crystal, space group, method, remark, result
Im-3m Mo(100) on I4/mcm Ba3SiO5(001), -, r2SCAN+rVV10 with HSE06 band edges, this method failed a lab check: a barrier's change between two metals on one substrate, n-type Schottky barrier height 2.47 eV; p-type Schottky barrier height 2.47 eV
cubic sodium fluoride (100)/monoclinic Zn3Mo2O9 (10-2), -, r2SCAN+rVV10, -, work of separation 0.360 J/m²; shortest film–substrate distance 1.97 Å; interfacial dipole shift -0.883 eV
orthorhombic Cu2MgSiS4 (010) on top of tetragonal lead titanate (100), -, r2SCAN+rVV10 with HSE06 band edges, -, valence band offset ΔE_v (positive if lower in PbTiO3) 0.429 eV; conduction band offset ΔE_c (positive if lower in PbTiO3) 0.678 eV
tetragonal TiAlN2 (001) [rock salt (100)] contact on cubic beryllium sulfide (110), -, r2SCAN+rVV10 with HSE06 band edges, this method failed a lab check: a barrier's change between two metals on one substrate, n-type Schottky barrier height 0.751 eV; p-type Schottky barrier height 3.33 eV
cubic indium phosphide (110) on top of cubic lithium zinc phosphide (110), -, r2SCAN+rVV10 with HSE06 band edges, -, valence band offset ΔE_v (positive if lower in LiZnP) -0.460 eV; conduction band offset ΔE_c (positive if lower in LiZnP) -0.930 eV
monolayer GeS on Cd(0001), -, r2SCAN+rVV10, -, unrelaxed work of separation W_sep 0.497 J/m²; interlayer distance 3.09 Å; WF of the contact 3.89 eV; change in vacuum level upon adsorption of the 2D material 0.111 eV
cubic PrHg (110)/cubic lead telluride (110), -, r2SCAN+rVV10, -, shortest film–substrate distance 3.15 Å; interfacial dipole shift -0.701 eV
"AlGaN (Al content 56.25%)/In0.25Al0.1875Ga0.5625N heterojunction, pseudomorphic on GaN(10−10)", -, HSE06 + SOC, this method failed a lab check: barrier for holes, valence band offset ΔE_v (positive if lower in In0.25Al0.1875Ga0.5625N) -0.325 eV
hexagonal ruthenium (0001) contact on orthorhombic BeO2H2 (101), -, r2SCAN+rVV10 with HSE06 band edges, this method failed a lab check: a barrier's change between two metals on one substrate, n-type Schottky barrier height 2.77 eV; p-type Schottky barrier height 4.84 eV
P63/mmc Hf(10-10) on Fm-3m LaSb(100), -, r2SCAN+rVV10, -, work of separation 2.07 J/m²; shortest film–substrate distance 3.00 Å; ΔΦ (Hf relative to LaSb) 0.0883 eV
La(111) on SrHfO3(001) (orthorhombic perovskite structure), -, r2SCAN+rVV10 with HSE06 band edges, -, n-type Schottky barrier height 0.991 eV
In0.1875Al0.125Ga0.6875As0.8125P0.1875/GaAs0.8125P0.1875 on GaAs(001), -, HSE06 + SOC, -, conduction band offset ΔE_c (positive if lower in In0.1875Al0.125Ga0.6875As0.8125P0.1875) 0.0700 eV; valence band offset ΔE_v (positive if lower in GaAs0.8125P0.1875) -0.0338 eV; calculated energy gap of In0.1875Al0.125Ga0.6875As0.8125P0.1875 1.42 eV; calculated energy gap of GaAs0.8125P0.1875 1.46 eV
I-42d MgGeAs2(100) on P63/mmc SrIn2P2(0001), -, r2SCAN+rVV10 with HSE06 band edges, -, valence band offset ΔE_v (positive if lower in SrIn2P2) -0.418 eV; conduction band offset ΔE_c (positive if lower in SrIn2P2) 0.0922 eV
orthorhombic dimolybdenum carbide (010)/tetragonal Ba4Sb2O (101), -, r2SCAN+rVV10, -, shortest film–substrate distance 2.36 Å; interfacial dipole shift 2.63 eV
"tetragonal CaZnF4 (112)/cubic silicon (111), fit 2", -, r2SCAN+rVV10, -, shortest film–substrate distance 1.67 Å
rhombohedral La4Ti3O12 (10-14) on top of hexagonal zinc oxide (11-20), -, r2SCAN+rVV10 with HSE06 band edges, -, valence band offset ΔE_v (positive if lower in ZnO) -0.112 eV; conduction band offset ΔE_c (positive if lower in ZnO) 1.86 eV
cubic gold (111)/tin selenide (100) (Pnma), -, r2SCAN+rVV10, -, shortest film–substrate distance 2.76 Å; interfacial dipole shift 0.932 eV
cubic Pd3Sn (111)/monoclinic indium germanate (110), -, r2SCAN+rVV10, this method failed a lab check: work of separation, work of separation 1.16 J/m²
monolayer GaTe on Nb(110), -, r2SCAN+rVV10 with HSE06 band edges, "this method failed a lab check: a barrier's change between two contacts, against spectra", n-type Schottky barrier height 0.626 eV; p-type Schottky barrier height 1.50 eV
monoclinic niobium ditelluride (20-1)/rhombohedral bismuth telluride (0001), -, r2SCAN+rVV10, this method failed a lab check: work of separation, work of separation 0.265 J/m²
tin (101)/monolayer indium monoselenide contact, -, r2SCAN+rVV10, -, unrelaxed work of separation W_sep 0.329 J/m²; interlayer distance 2.98 Å; WF of the contact 4.33 eV; change in vacuum level upon adsorption of the 2D material 0.133 eV
SrTiSi2O7, Cmcm, r2SCAN meta-GGA, -, bulk modulus B 105 GPa
Fm-3m NbN(100) on R3m InGaZnO4(11-20), -, r2SCAN+rVV10, this method failed a lab check: work of separation, work of separation 2.07 J/m²
Ima2 Ca2Al2O5(010) on Pnnm FeAs2(010), -, r2SCAN+rVV10, -, work of separation 1.09 J/m²; shortest film–substrate distance 2.12 Å; interfacial dipole shift -0.294 eV